[PET-OMAD-S (machine-learned potential)] SnSiGe2 (space group Pm, monoclinic), uniaxial [010] strain of +2%, laterally clamped: ΔE vs. the undeformed cell = 3.202 meV/atom, stress along the uniaxial loading direction (positive for tension) = 2.006 GPa
[PET-MAD-S 1.6 (machine-learned potential)] In3BP4 (space group Pmm2, orthorhombic): cell volume per atom = 21.5 Å³ per atom
[DFT-PBEsol] Ba4SrAu2S8 (space group I4/mmm, tetragonal): bulk modulus B_0 = 50 GPa
[DFT-PBEsol] Co4Ag (space group Immm, orthorhombic): near-Fermi-level density of states (DOS, window half-width ≈ 0.4 eV) = 1.038 states/eV per atom, spin polarization near the Fermi level = -66.23 %, maximum zone-centre phonon frequency ω_max of the modelled cell = 288.7 1/cm, maximum spin magnetic moment on a single atom = 1.701 Bohr magnetons
[r2SCAN+SOC] LaRh2Si2N (space group I4/mmm): formation energy = -1.26 eV atom⁻¹
[DFT-PBEsol] LaScGe2 (space group Amm2, orthorhombic): formation energy = -0.78 eV atom⁻¹
[DFT-HSE06] Mg2Cd3S5 (space group Imm2, orthorhombic), (100) in-plane biaxial strain of +2%, no out-of-plane cell relaxation: calculated band gap E_g = 2.59 eV
[DFT-HSE06] MoGe (space group P213, cubic): calculated band gap E_g = 0.00 eV
[r2SCAN+rVV10] NiIn2 (space group I4/mcm, tetragonal): cell volume per atom = 18.1 Å³ per atom
[DFT-PBEsol] Sc4Se3STe2 (space group C2): cell volume per atom = 25.4 Å³ per atom
[DFT-PBEsol] ilmenite-type ZnSiO3 (space group R-3): ε(0) = 13.2
[DFT-r2SCAN] LiYSSe (space group R3m) (remark: without LO-TO splitting): maximum zone-center phonon frequency (no LO-TO splitting) = 296 1/cm
[DFT-PBEsol] MgPtCuGa (space group F-43m): formation energy = -0.47 eV atom⁻¹
[DFT (LDA)] Mg2CdZnO4 (space group Amm2): formation energy = -2.19 eV atom⁻¹
[SCAN+rVV10] SiO2 (silicon(IV) oxide) (space group I-42d, tetragonal), [110] axis strained uniaxially by +1%: ΔE vs. the undeformed cell = 0.160 meV/atom, stress along the uniaxial loading direction (positive for tension) = 0.519 GPa
[DFT-PBEsol] TiNbPd4 (space group Cmmm, orthorhombic) (remark: doubtful: the cell and its end members may not have kept one structure): energy of mixing ΔE_mix (reference states: NbPd2 and TiPd2, both in space group I4/mmm) = -13.42 meV/atom